Calculated properties

With PET-OMat-S (machine-learned potential), we obtain for MnAlSn in Pnma (+1.6% biaxial strain in the (001) plane, other dimensions held) a lowest optical phonon at the zone centre (negative if imaginary) of 79.85 cm⁻¹.
Calculations on BaPtInSn2 in No. 44 (-0.8% biaxial strain parallel to (001)) with DFT (PBEsol) yield a lowest optical phonon at the zone centre (negative if imaginary) of 49.51 cm⁻¹.
With rigid-ion Morse (force field), we obtain for zirconium orthogermanate (ZrGeO4) in No. 88 (+0.8% biaxial strain parallel to (100)) a lowest optical phonon at the zone centre (negative if imaginary) of 160.7 cm⁻¹.
Calculations on Tl2ZrF6 in P-3m1 (+3% biaxial strain in the (0001) plane) with DFT (PBEsol) yield a lowest optical phonon at the zone centre (negative if imaginary) of -41.00 cm⁻¹, a mean electronic relative permittivity of 2.998, a long-wavelength refractive index (mean over directions) of 1.732 and a birefringence (extraordinary less ordinary index) of -0.042.
With SevenNet-0 (machine-learned potential), we obtain for YbNi4Cd in No. 216 (ε_biax = -3% in the (111) plane, all other strains zero) a lowest optical phonon at the zone centre (negative if imaginary) of 110.2 cm⁻¹.
With DFT (PBEsol), we obtain for Zr2WIn in P4/mmm a lowest optical phonon at the zone centre (negative if imaginary) of 119.3 cm⁻¹, a resistivity from phonons at 300 K (in the basal plane) of 26.93 μΩ cm, a resistivity from phonons at 300 K (along c) of 47.78 μΩ cm, an electron-phonon coupling constant λ of 0.482 and an electrons' mean free path at 300 K of 5.264 nm.
With PET-OMAD-S (machine-learned potential), we obtain for LaZnGe in No. 129 a lowest optical phonon at the zone centre (negative if imaginary) of 60.60 cm⁻¹.
Calculations on PbNbP2O8 in No. 12 (in the unit cell of BaNbP2O8) with SevenNet-0 (machine-learned potential) yield a lowest optical phonon at the zone centre (negative if imaginary) of -56.34 cm⁻¹.
Calculations on NbNi in No. 123 with HISS yield a lowest optical phonon at the zone centre (negative if imaginary) of 185.9 cm⁻¹.
With DFT (PBEsol), we obtain for KAgGa2S4 in I-42m a lowest optical phonon at the zone centre (negative if imaginary) of 41.32 cm⁻¹.
Calculations on MgZrIrIn in F-43m (-1.5% uniaxial strain along [110]) with DFT (r2SCAN) yield a lowest optical phonon at the zone centre (negative if imaginary) of 126.7 cm⁻¹, a mean electronic relative permittivity of 18.57 and a long-wavelength refractive index (mean over directions) of 4.309.
Calculations on ordered Mg0.6Zn0.4S0.6Se0.4 in No. 160 (at 2 gigapascals) with DFT (r2SCAN) yield a lowest optical phonon at the zone centre (negative if imaginary) of 33.71 cm⁻¹, a mean electronic relative permittivity of 4.690, a long-wavelength refractive index (mean over directions) of 2.166 and a birefringence (extraordinary less ordinary index) of -0.064.